Calculated properties

Ni (nickel) (I4/mmm) by DFT-LDA => net magnetic moment μ 0.53 μB per atom [experiment: Ni (fcc, Fm-3m): saturation moment per atom 0.61 μB]
BiRuFe2O6 (R3), under 2.5 GPa pressure by GGA-PBE (remark: not the ground state) => net magnetic moment μ 0.83 μB per atom
MoFeCo3Cu3 (P-4m2) by GGA-PBEsol => net magnetic moment μ 0.55 μB per atom
PtMn (P4/mmm), strained +3% in shear between [100] and [001] by DFT-LDA => net magnetic moment μ 0.00 μB per atom
CaCoO3 (Pm-3m) by revPBE (remark: doubtful) => net magnetic moment μ 0.49 μB per atom
SnFeGe (Ima2), opposite spins on successive (110) layers by GGA-PBEsol => net magnetic moment μ 0.00 μB per atom
PtNi3 (Pmmm) by MS2 => net magnetic moment μ 0.69 μB per atom [experiment: Ni0.75Pt0.25 (alloy): saturation moment per atom 0.44 μB]
β-manganese pyrovanadate (C2/m), under uniaxial strain of -1.5% in the [100] direction by r²SCAN => net magnetic moment μ 0.91 μB per atom